DFT results

crystal, space group, case, functional, remark, result, experiment
ordered PbTe0.5S0.5(11-20) surface, "R-3m, rhombohedral", d_slab = 6.5 Å, LDA, -, electron work function 4.7 eV, -
ordered Ta0.5Nb0.5Al5, "P312, trigonal", "Sn_Al center (site 4 of 5), 2.5% Sn-doped", PBE, -, lattice parameter along the a axis 5.041 Å; lattice constant c 9.018 Å; average distance from the dopant site to its 12 nearest neighbors 2.937 Å; ΔV_atom/V_atom 1.284 %, -
GeBiSbTe4, R3m, "sheet, 1 layer", LDA, -, cleavage energy E_cl 0.3 J m-2, -
CoRuNi3Si10, "Imm2, orthorhombic", -, SCAN, doubtful: it includes the strain energy of another functional's geometry, ΔH_f -0.4 eV per atom, -
CrB-type ScSi, Cmcm, -, PBEsol, -, electronic density of states near the Fermi level (within about 0.2 eV) 0.520 states/eV per atom; average electron speed at the Fermi level 4.305 10⁵ m/s, -
YLuO3, "C2/m, monoclinic", -, vdW-DF-C09, doubtful: it includes the strain energy of another functional's geometry, mixing enthalpy with respect to P-3m1 Y2O3 and P-3m1 Lu2O3 1.324 meV/atom, -
ordered Sc0.5Al0.5N, -, "(11-20)-oriented film, film thickness ~9 Å, {110}-oriented with respect to the parent cubic axes, Ga in place of the outermost Al", r2SCAN, -, calculated bandgap energy 1.2 eV, -
CrB (chromium monoboride), "Cmcm, orthorhombic", "Cu_Cr center, 1 of 12 replaced", r2SCAN, -, electronic density of states near the Fermi level (within about 0.4 eV) 0.598 states/eV per atom, -
RuSn2(1 0 1) surface, "I4/mcm, tetragonal", d_slab = 10.6 Å, PBEsol, -, calculated bandgap energy 0.0 eV, -
ordered In0.8Al0.2As0.4P0.4Sb0.2, "C2, monoclinic", -, PBE+D3(BJ), -, ΔH_f -0.2 eV per atom, -
CuGaW2O8, "P2, monoclinic", "neutral V_W center (6-fold site), cell size N_atoms = 24", PBEsol, -, total spin magnetic moment of the cell 2 Bohr magnetons; largest atomic spin magnetic moment 0.389 Bohr magnetons, -
KBiS2 (potassium bismuth disulfide), "R-3m, rhombohedral", "(11-20)-oriented surface, d_slab = 10.2 Å", PBEsol, -, surface energy γ 0.5 J m-2, -
PdPTe, Cm, "(010) surface, 7.3 Å film", PBEsol, doubtful: it includes the strain energy of another functional's geometry, surface energy γ 0.8 J m-2, -
Al6As3Sb2P, "Cm, monoclinic", -, PBEsol, -, volume per atom 24 Å³/atom, -
Ru2RhCo2(11-20) surface, "R3m, rhombohedral", d_slab = 7.8 Å, PBEsol, -, surface energy γ 2.9 J m-2, -
Ge2Sb2Te5 (GST225), "Cm, monoclinic", "neutral Sb_Te center (site 2 of 5), cell size N_atoms = 36", r2SCAN, -, largest atomic spin magnetic moment 0.308 Bohr magnetons, -
ordered CaZnS1.5Se0.5(11-20) surface, "P3m1, trigonal", d_slab = 4.2 Å, HSE06@PBE, -, calculated min. direct gap 3.747 eV, -
CoNiGeSi(0 1 0) surface, "Pmc21, orthorhombic", d_slab = 17.7 Å, AM05, -, electronic density of states near the Fermi level (within about 0.2 eV) 0.386 states/eV per atom, -
ordered In0.5Al0.5P0.5Sb0.5, "Pmm2, orthorhombic", "neutral In_Sb center, 32-atom supercell, referenced to the pure elements", revTPSS, doubtful: it includes the strain energy of another functional's geometry, ΔE_f 1.6 eV, -
ordered Mg0.5Cd0.5Se, "R3m, rhombohedral", -, PBEsol, -, ΔH_f -0.9 eV per atom, -
fcc palladium(1 1 0) surface, -, d_slab = 12.3 Å, PBEsol, -, surface energy γ 2.0 J m-2, "Pd (fcc, Fm-3m): mean surface energy = 2.1 J/m²"
ordered Hf0.5Zr0.5GeO4, "I-4m2, tetragonal", -, MACE-MPA-0 (machine-learned potential), -, volume per atom 12 Å³/atom, -
ZnSnPAs, R3m, "(11-20) surface, 6.2 Å film", PET-OMAD-S (machine-learned potential), -, surface energy γ 0.7 J m-2, -
BP, -, "Ge substituting for B in a sheet, 1 in 16", PBE, -, energy of substitution 1.8 eV, -